Calculated properties

[r²SCAN+U] ZnAlVO4 (Imma): linear pressure coefficient of Eg = -0.9 meV/GPa, calculated bandgap volume deformation potential αV = 0.18 eV, calculated derivative of the smallest direct gap with respect to ln V = 0.37 eV, d ln μ/d ln V of the magnetic moment μ = 0.14, K = 198 GPa
[r²SCAN+U] Sc2VMoO6 (R3, #146): linear pressure coefficient of Eg = -4.0 meV/GPa, calculated bandgap volume deformation potential αV = 0.79 eV, calculated derivative of the smallest direct gap with respect to ln V = 0.96 eV, d ln μ/d ln V of the magnetic moment μ = 0.23, K = 200 GPa
[r²SCAN+rVV10] (NH4)2C8O4F4 (C2/m, #12): linear pressure coefficient of Eg = -145 meV/GPa, calculated bandgap volume deformation potential αV = 3.64 eV, calculated derivative of the smallest direct gap with respect to ln V = 1.00 eV, K = 25.2 GPa
[r²SCAN] cobalt mercury selenocyanate (HgCo(SeCN)4) (I-4, #82): linear pressure coefficient of Eg = 8.2 meV/GPa, calculated bandgap volume deformation potential αV = -0.07 eV, calculated derivative of the smallest direct gap with respect to ln V = 0.26 eV, d ln μ/d ln V of the magnetic moment μ = 0.00, K = 8.2 GPa
[r²SCAN+U] FeOF (P21/c): linear pressure coefficient of Eg = -10.1 meV/GPa, calculated bandgap volume deformation potential αV = 1.19 eV, d ln μ/d ln V of the magnetic moment μ = 0.02, K = 117 GPa
[r²SCAN+U] LaNiF5 (C2/c): linear pressure coefficient of Eg = 16.6 meV/GPa, calculated bandgap volume deformation potential αV = -1.35 eV, calculated derivative of the smallest direct gap with respect to ln V = -1.54 eV, d ln μ/d ln V of the magnetic moment μ = 0.02, K = 81.3 GPa
[r²SCAN] zinc tetraphosphide (ZnP4) (P21/c, #14): linear pressure coefficient of Eg = -107 meV/GPa, calculated bandgap volume deformation potential αV = 7.10 eV, calculated derivative of the smallest direct gap with respect to ln V = 6.83 eV, K = 66.4 GPa
[r²SCAN] potassium silver nitrate (KAg(NO3)2) (P21/c, #14): linear pressure coefficient of Eg = -48.5 meV/GPa, calculated bandgap volume deformation potential αV = 1.21 eV, calculated derivative of the smallest direct gap with respect to ln V = 1.21 eV, K = 24.9 GPa
[r²SCAN+U] alluaudite-like NaCo3(HAsO4)2(AsO4): linear pressure coefficient of Eg = 17.3 meV/GPa, calculated bandgap volume deformation potential αV = -1.84 eV, calculated derivative of the smallest direct gap with respect to ln V = -1.92 eV, d ln μ/d ln V of the magnetic moment μ = 0.01, K = 106 GPa
[r²SCAN+rVV10] zirconium dibromide (ZrBr2) (P-1, #2): linear pressure coefficient of Eg = -42.4 meV/GPa, calculated bandgap volume deformation potential αV = 1.12 eV, calculated derivative of the smallest direct gap with respect to ln V = 0.97 eV, d ln μ/d ln V of the magnetic moment μ = 0.94, K = 26.5 GPa
[r²SCAN] Zn3(AsO4)2·4H2O (P-1): linear pressure coefficient of Eg = 20.9 meV/GPa, calculated bandgap volume deformation potential αV = -1.01 eV, calculated derivative of the smallest direct gap with respect to ln V = -0.67 eV, K = 48.5 GPa
[r²SCAN+rVV10] BaCaAs2 (P-62m, #189): linear pressure coefficient of Eg = -9.1 meV/GPa, calculated bandgap volume deformation potential αV = 0.40 eV, calculated derivative of the smallest direct gap with respect to ln V = 1.19 eV, K = 43.8 GPa
[r²SCAN] cubic Rb2GeF6 (Fm-3m): linear pressure coefficient of Eg = 108 meV/GPa, calculated bandgap volume deformation potential αV = -2.21 eV, calculated derivative of the smallest direct gap with respect to ln V = -2.21 eV, K = 20.5 GPa
[r²SCAN] Ba2HfTiO6 (P4mm, #99): linear pressure coefficient of Eg = 13.3 meV/GPa, calculated bandgap volume deformation potential αV = -2.03 eV, calculated derivative of the smallest direct gap with respect to ln V = -2.12 eV, K = 152 GPa
[r²SCAN] CsCO2N6 (P21/c): linear pressure coefficient of Eg = -23.2 meV/GPa, calculated bandgap volume deformation potential αV = 0.28 eV, calculated derivative of the smallest direct gap with respect to ln V = 0.16 eV, K = 12.2 GPa
[r²SCAN+rVV10] C12H14BrCuN2 (P-1): linear pressure coefficient of Eg = -26.8 meV/GPa, calculated bandgap volume deformation potential αV = 0.31 eV, calculated derivative of the smallest direct gap with respect to ln V = 0.30 eV, K = 11.4 GPa